Computed values

DFT-r2SCAN gives GdYP2 [R-3m] (+2.4% biaxial strain in the (0001) plane) a total magnetic moment per atom of 1.75 μB per atom.